Simulation summary

monoclinic HfO2 in P2_1/c, Ru in an interstitial position, most stable geometry for each charge state by DFT (r2SCAN) (remark: not checked against measurements) => trap level Et − Ev (+1/0) 3.07 eV, pressure derivative of the (+1/0) level position above the valence-band maximum 13 meV/GPa, pressure coefficient of EC − ε(+1/0) -8 meV/GPa
ZrHfO4 in Pc, C-F pair (C(O)–F(O)), ordered phase of the alloy, minimum-energy defect configuration at each q by hybrid DFT (HSE06) (remark: its two charges lie on unlike sites or axes; not checked against measurements) => trap level Et − Ev (+1/-1) 2.90 eV, pressure derivative of the (+1/-1) level position above the valence-band maximum -1 meV/GPa, pressure coefficient of EC − ε(+1/-1) 12 meV/GPa